According to r2SCAN + spin-orbit coupling, ZrFe4Ga in F-43m has a spin magnetisation of 1.14 T.
At the r2SCAN + spin-orbit coupling level, V4SbTe8 in F-43m shows a spin magnetisation of 0.25 T.
At the r2SCAN + spin-orbit coupling level, RbMoF6 in Immm shows a spin magnetisation of 0.06 T.
According to r2SCAN + spin-orbit coupling, HfMoO4 in I41/amd has a spin magnetisation of 0.37 T.
According to r2SCAN + spin-orbit coupling, CsV4Se8O24Cl in I4 has a spin magnetisation of 0.08 T.
At the r2SCAN + spin-orbit coupling level, Fe2Co3Al in Cmmm shows a spin magnetisation of 1.70 T.
At the r2SCAN + spin-orbit coupling level, TiFeCoZn in P-4m2 shows a spin magnetisation of 0.05 T.
According to r2SCAN + spin-orbit coupling, EuThF6 in Cmme has a spin magnetisation of 0.62 T.